Simulation summary

[rev-vdW-DF2 on r2SCAN+rVV10 geometries] one chlorine atom on suspended graphene containing a single carbon vacancy (remark: r2SCAN+rVV10 missed the one such barrier measured; partly strain, at r2SCAN+rVV10's lattice constant): ΔE_TS (permeation, pristine-sheet adatom reference) = 2.02 eV